Relaxed structures from a DFT study of Pd on Mo's site in free-standing monolayer 2H-MoTe2

They can include metastable forms and reference structures, such as a clean host or a free molecule. Learned potentials proposed many of the starting structures, and made any amorphous part.

A slab (Mo35PdTe72, charge -2), relaxed in rev-vdW-DF2:
108
Lattice="21.2289 0 0 -10.6145 18.3848 0 0 0 20" pbc="T T F"
Te -0.079 2.292 8
Te 1.773 5.224 8.037
Te -8.67 17.171 8.002
Te -5.204 17.309 8.037
Te 3.518 2.032 8.079
Te 7.085 2.024 8.113
Te 10.621 2.032 8.147
Te 5.295 5.124 8.113
Te 8.842 5.105 8.142
Te -1.803 5.193 8.074
Te -3.548 8.197 8.141
Te -0.006 8.214 8.142
Te 3.543 8.213 8.13
Te 7.071 8.182 8.147
Te -5.29 11.214 8.141
Te -1.754 11.244 8.136
Te 1.779 11.261 8.147
Te -7.02 14.227 8.074
Te -3.505 14.273 8.142
Te 0.027 14.295 8.147
Te -1.73 17.347 8.13
Te 14.143 2.024 8.174
Te 17.645 2.005 8.153
Te 12.382 5.101 8.157
Te 15.919 5.102 8.175
Te 10.609 8.172 8.157
Te 14.149 8.169 8.153
Te 8.825 11.236 8.174
Te 12.379 11.235 8.175
Te 5.304 11.257 8.153
Te 3.569 14.317 8.193
Te 7.103 14.335 8.208
Te 10.558 14.278 8.153
Te 1.787 17.35 8.153
Te 5.352 17.369 8.208
Te 9.098 17.509 8.527
Pd 0.687 0.398 9.618
Mo 1.737 3.216 9.826
Mo -6.96 18.282 9.826
Mo 5.295 3.057 9.881
Mo 8.835 3.051 9.937
Mo 19.301 3.209 9.909
Mo 0.001 6.139 9.912
Mo 7.059 6.126 9.937
Mo 3.513 6.156 9.918
Mo 1.775 9.216 9.946
Mo 12.428 15.11 9.909
Mo -5.298 15.317 9.913
Mo -1.746 15.314 9.947
Mo -3.527 18.348 9.918
Mo 12.37 3.062 9.966
Mo 15.908 3.053 9.977
Mo 10.607 6.124 9.958
Mo 14.142 6.136 9.964
Mo -3.516 6.173 9.954
Mo -5.306 9.193 9.963
Mo -1.78 9.218 9.952
Mo 5.3 9.205 9.956
Mo 8.836 9.182 9.966
Mo 12.385 9.179 9.964
Mo -3.522 12.234 9.952
Mo -7.027 12.254 9.954
Mo 0.002 12.258 9.961
Mo 3.537 12.253 9.975
Mo 7.041 12.252 9.982
Mo 10.598 12.25 9.977
Mo 1.765 15.321 9.975
Mo 5.329 15.333 10.022
Mo 0.008 18.372 9.956
Mo 3.517 18.356 9.982
Mo 17.63 0.055 10.067
Mo 8.863 15.24 10.066
Te -0.077 2.008 11.523
Te -8.915 17.315 11.523
Te 3.468 2.003 11.604
Te 7.035 2.028 11.713
Te 1.753 5.115 11.736
Te 5.274 5.079 11.713
Te 8.822 5.093 11.747
Te 0.001 8.175 11.732
Te -3.535 14.298 11.732
Te -5.308 17.346 11.737
Te 10.593 2.037 11.76
Te 14.136 2.035 11.778
Te 17.68 2.098 11.813
Te 12.375 5.105 11.77
Te 15.928 5.123 11.754
Te -1.759 5.158 11.772
Te -3.535 8.19 11.774
Te 3.531 8.169 11.751
Te 7.06 8.155 11.76
Te 10.608 8.164 11.77
Te 14.152 8.171 11.775
Te -5.29 11.229 11.774
Te -1.761 11.24 11.775
Te 1.764 11.235 11.775
Te 5.294 11.227 11.79
Te 8.83 11.224 11.778
Te 12.401 11.233 11.754
Te -7.028 14.282 11.772
Te -0.002 14.295 11.775
Te 3.534 14.297 11.788
Te 7.071 14.28 11.845
Te 10.656 14.262 11.814
Te -1.774 17.358 11.751
Te 1.756 17.355 11.79
Te 5.289 17.368 11.846
Te 8.707 17.283 12
